Computed values

formula  system  theory  F-N separation at the saddle point (bond broken in the reaction) [Å]  ν_imag of the transition state (lower bound) [cm-1]
bare Co(0001)  etch step NF3(g) → 2 F (each on 3 Co) + NF (on 3 Co) (NF3 breaking its N-F bond), 0.84 nm² cell  r2SCAN+rVV10  1.52  239